amorphous InGaZnO4, Zn atom (bonded to 5 O at 1.99 to 2.20 Å), defect-free, quenched sample 6 by r²SCAN with semicore states (remark: such values missed their lab check; a learned potential made the glass) -> quadrupole coupling C_Q of ⁶⁷Zn 14.1 MHz